Simulation summary

1. TlGaCl4 [P21/m]: r2SCAN+rVV10 energy above the convex hull 16 meV per atom, atomisation energy per atom 3.16 eV atom⁻¹, volumetric mass density 3.77 g/cc, formation energy per atom including spin-orbit coupling -1.358 eV atom⁻¹